Ca₂LaInS₄ (P2/m, no. 10), -2.4% biaxial strain parallel to (001)
functional: DFT-PBEsol
total energy per atom referenced to zero strain: 6.793 meV/atom
average in-plane stress (σ_xx + σ_yy)/2 (tensile > 0): -1.828 GPa

TiAu₂ (I4/mmm, no. 139), +1.5% biaxial strain parallel to (110), zero out-of-plane strain
functional: MACE-MPA-0 (machine-learned potential)
total energy per atom referenced to zero strain: 10.08 meV/atom
average in-plane stress (σ_xx + σ_yy)/2 (tensile > 0): 5.962 GPa